WN2 [P-6m2], -2.4% biaxial strain in the (10-10) plane by GGA-PBEsol => low-frequency dielectric constant 13.3
HfZr2O6 [Cm] by r2SCAN+D3(BJ) => E_f -3.67 eV/atom